Compound & Symmetry & System & Functional & Remark & Result & measured \\
\hline
ZnInMnO4 & Imma & - & PBE+U & - & magnetic moment 0.0 μ_B/atom & - \\
Ge$_2$Hf$_2$NiPt & #115 & -1% (001) biaxial strain & DFT-PBEsol & - & strain energy E$_s$ 2.680 meV per atom; half-trace of the in-plane stress tensor (compression negative) -2.468 GPa & - \\
CGe$_3$Si$_2$Sn$_2$ & #8 & +1.5% (100) biaxial strain & DFT-PBE & - & maximum first-shell bond length around carbon 2.312 Å; lattice strain perpendicular to the (100) planes -0.604 % & - \\
ordered ScIn$_{0.5}$Ga$_{0.5}$Se$_3$ & #146 & - & SevenNet-0 (machine-learned potential) & - & bulk modulus B$_0$ 61 GPa & - \\
AuIn$_2$Sb$_3$ & #8 & Imm2-ordered & DFT-PBEsol & - & cell length a 7.623 Å; b 13.92 Å; c-axis length 4.595 Å; theoretical density 6.739 g/cm^3; mean nearest-neighbor separation 2.708 Å & - \\
1T-S$_2$Ta & - & under an applied pressure of 2 GPa & PBE+D3(BJ) & - & cell length a 3.303 Å; c-axis length 5.651 Å; theoretical density 7.621 g/cm^3; mean nearest-neighbor separation 2.458 Å; minimum first-shell distance around S 2.458 Å; maximum first-shell bond length around sulfur 2.458 Å & S2Ta (1s, P-3m1) at ambient pressure: density = 7.16 g/cm³ (x-ray); S2Ta (α, CdI2 type, P-3m1) at ambient pressure: a = 3.35, c = 5.86 Å \\
CuZnO2 & Pmma & - & rev-vdW-DF2 & - & volume 13 Å³/atom & - \\
HfO$_8$Ti$_2$V & #35 & -0.5% (100) biaxial strain & PET-OMat-S (machine-learned potential) & - & strain energy E$_s$ 0.896 meV per atom; half-trace of the in-plane stress tensor (compression negative) -2.649 GPa & - \\
Pt$_2$Ag$_2$AlAs & P4mm & (100) plane strained biaxially by +1% & LAK & - & near-Fermi-level density of states (DOS, window half-width ≈ 0.2 eV) 0.514 states/eV per atom & - \\
Mg$_4$O$_8$SnZr & #10 & - & DFT (r2SCAN) & doubtful & hole effective mass (harmonic mean over directions) 2.413 m_0 & - \\
TaMo3S5Se3 & P3m1 & +3% biaxial strain in the (0001) plane & r2SCAN+rVV10 & - & magnetic moment 0.1 μ_B/atom & - \\
Cu$_2$MgS$_4$Sn & #82 & +1.5% strain along the [001] axis, no transverse cell relaxation & CHGNet 0.3.0 (machine-learned potential) & - & strain energy E$_s$ 0.833 meV per atom; tension-positive uniaxial stress 0.782 GPa & - \\
O$_6$RuSnSr$_2$ & #225 & - & RPBE & - & near-Fermi-level density of states (DOS, window half-width ≈ 0.2 eV) 0.407 states/eV per atom; spin polarisation near the Fermi level -94.94 %; largest atomic spin magnetic moment 1.316 μB & - \\
CHf$_4$N$_4$Ti & #160 & - & SevenNet-l3i5 (machine-learned potential) & - & lowest zone-center optical phonon frequency (negative if imaginary) 66.69 cm-1 & - \\
Al$_2$Mo & #141 & under an applied pressure of 4 GPa & DFT-PBE & - & volume 15 Å³/atom & - \\
ScIn2GaO6 & R3 & +2% uniaxial strain along [1-100] & GW (G0W0@PBE) & - & calculated band gap E$_g$ 3.8 eV & - \\